DFT results

## Cu3Ni(111) (#221)
r²SCAN results
remark: on (111), with the saddle 0.58 eV below the gas
barrier to splitting gaseous H2S in r2SCAN: 0.00 eV

## NbSr2Na3O6 (#70)
G₀W₀@r2SCAN (with r2SCAN's spin-orbit coupling added) results
calculated least direct gap by G0W0 with spin-orbit coupling: 6.09 eV
calculated excess of the least direct gap over the band gap by G0W0 with spin-orbit coupling: 0.11 eV

## HgTi11Ge11WO48 (#38)
r²SCAN results
density: 5.60 g/cm³
energy above competing phases: 52 meV/atom

## Pd3Zr(0001) (#194)
r²SCAN results
surface energy: 1.59 J/m²

## InAg3 (#194)
r²SCAN results
net moment: 0.00 μB per atom

## Be5CuHf3 (#189)
r²SCAN results
volume: 13.4 Å³ per atom

## Ni5Ti4Sb5(130) (#82), nonmagnetic calculation
r²SCAN results
surface energy: 1.66 J/m²

## CrTa12O33 (C2), (001) surface, no spin
r²SCAN results
remark: may be polar
surface energy: 1.41 J/m²

## MgBiAsIBr (#160)
HSE06+D3 results
calculated least direct gap: 1.46 eV
calculated band gap with spin-orbit coupling: 1.09 eV
density: 5.82 g/cm³
energy above competing phases: 103 meV/atom

## VTiSr2O6 (#139)
HSE results
energy of formation: -3.08 eV per atom

## ordered Sr0.5Ca0.5O (#123)
PBEsol, at the ground state's structure results
estimated depth of Ce³⁺'s 5d level below the conduction band: 0.28 eV

## GaHf (#63)
GGA-PBEsol results
energy of formation: -0.57 eV per atom